First-principles data

Within r²SCAN, the ZrMnP(0 1 0) surface [#62] (d_slab = 7.2 Å) (remark: doubtful) is found to have a WF of 4.02 eV. Within HSE, a S-for-O substitution (site 3 of 3) in Lu2Ge2O7 [#12] (sublattice concentration 1/21) is found to have a unit-cell parameter a of 6.917 angstrom, a b lattice parameter of 9.189 angstrom, a unit-cell parameter c of 4.964 angstrom, an average distance from the dopant site to its nearest neighbor of 2.126 angstrom and a ΔV/V (per-atom volumes) of 2.455 %. Within rVV10, Sn3Se3S [#11] is found to have a bulk modulus K of 33 GPa. Within optB86b-vdW, a neutral missing Al atom (site 2 of 6) in Ti4NiAgAl6 [#44] (pure-element reservoirs, 24-atom supercell) (remark: doubtful: it includes the strain energy of another functional's geometry) is found to have an E_f of 2.16 eV. Within HSE, Ga substituting for Si in SiBi3S6 [Cmc21] (1 in 4) is found to have an electronic DOS in a window of about ±0.4 eV centered on the Fermi energy of 0.270 states/eV per atom. Within M06, InGaAl4Sb6 [#8] is found to have a computed band gap of 1.65 eV. Within GGA-PBEsol, a neutral Ti-on-Ru antisite in TiRuRhZn [P4mm] (32-atom cell) is found to have an electronic DOS in a window of about ±0.4 eV centered on the Fermi energy of 0.470 states/eV per atom. Within r2SCAN+D3(BJ)+SOC, Sn substituting for Ge in Pt2PdGe [Fmmm] (1 in 8) is found to have an electronic DOS in a window of about ±0.4 eV centered on the Fermi energy of 0.329 states/eV per atom. Within r²SCAN, Sn5SiGe4 [#8] is found to have a formation energy per atom of 0.08 eV/atom. Within LDA, W substituting for Mo (next to 6 Al and 8 Mo) in Mo4Al3 [I4/mmm] (1 in 20) is found to have an electronic DOS in a window of about ±0.4 eV centered on the Fermi energy of 0.547 states/eV per atom. Within WC, Mg2Zn3S4Te [R3m] (remark: doubtful: the gap is so narrow that the bands may be inverted) is found to have a hole effective mass (harmonic mean over directions) of 0.354 mₑ. A neutral Rh-on-Ni antisite (next to 4 Nb, 2 Ni and 6 Rh) in Nb2Rh3Ni3 [Pmmm] (32-atom cell) was studied in GGA-PBEsol, where its electronic DOS in a window of about ±0.4 eV centered on the Fermi energy equals 0.636 states/eV per atom.